Simulation summary

crystal & case & method & remark & result \\
\hline
cubic SrTiO3 & Nb atom occupying a Sr lattice site & r2SCAN with HSE06 band edges & a further charge may be stable & highest thermodynamically stable charge state 3 e \\
an adlayer of CO on Si/Ti-terminated Ti5Si3(0001) & 1.44 nm² cell & rev-vdW-DF2 & the program warned about an electronic state & work function Φ at 0.7 nm⁻² 4.68 eV; Δq_Bader per adsorbate (mean, negative for electron gain) at 0.7 nm⁻² -1.37 e \\
inward migration of F at the mixed Mo/Si-terminated (110) surface of tetragonal MoSi2 & the most weakly bound atom of an adsorbed layer of 5.6 F atoms/nm² (3 per cell), with the others left on the surface, from its most stable site on the surface to that 2.15 to 4.3 Å deep & rev-vdW-DF2 + harmonic transition-state theory & not checked against measurements; a lower route may have been missed; rough, as the saddle is mainly a motion of other atoms; the saddle leads to a state with a displaced host atom & log10 of the rate coefficient in 1/s at 200 °C -40.9; log10 of the rate coefficient in 1/s at 300 °C -31.7; log10 of the rate coefficient in 1/s at 400 °C -25.2 \\
hcp Ti & Ni–vacancy pair (Ni_Ti–V_Ti), in the lowest form on its migration path & DFT-PBEsol & a rival form or path lies close; this method missed its lab check & minimum principal component of the elastic dipole tensor (positive = expansive) -14.7 eV; median of the three elastic dipole tensor eigenvalues (positive when the crystal tends to expand) -12.6 eV; largest principal value of the elastic dipole tensor (positive for lattice expansion) -7.4 eV \\
vapor-phase ligand metathesis of ScBr3 with SiF4 giving ScBr2F and SiBrF3 & - & PBE0-D3(BJ)//ωB97X-D3(BJ) & not checked against measurements; the saddle lies below the separated products; part of the path wasn't followed, so the barrier may be higher & 298 K enthalpy of the transition structure on the singlet PES relative to infinitely separated reactants 7.7 kJ mol⁻¹ \\
AcBbA BcCaB → AcBbA CaAbC slide of an α-In2Se3-type In2Te3 bilayer, upper layer fourfold side down, lower fourfold side up & sites lettered from the bottom, anions in capitals & rev-vdW-DF2 & not checked against measurements; a layer's own planes slip at some shifts, so it may keep its form only by symmetry; sensitive to the choice of valence shells; a change to the β form may be easier than sliding & sliding energy barrier 25.82 meV per unit cell; interlayer slip barrier per unit interface area 1.578 meV/Å^2 \\
clean (-111)-oriented monoclinic HfO2 surface & C atom (bonded to 3 F and C) of intact adsorbed CF3COOH, coverage 0.76 per nm² & HSE06 ΔSCF on r2SCAN+rVV10 geometries & not checked against measurements; at best metastable, as a reacted form is lower; a bond of the surface opens & ΔE_B(C 1s) relative to C coordinated by 3 F and one C in CF3COOH gas -2.10 eV \\
C-type Y2O3 & Ge-Si pair (Ge_Y–Si_Y), charge +1, spin 1/2, on the Y site with 6 O at a mean 2.28 Å and the Y site with 6 O at a mean 2.28 Å, about C1 symmetry, nucleus: Y with 6 O at 2.25 to 2.37 Å, 3.79 Å from the atom with the most spin & DD-PBE0 on HSE06 geometries & this charge is never the stable one & integrated spin magnetization in the atom's Voronoi volume 0.006 electrons \\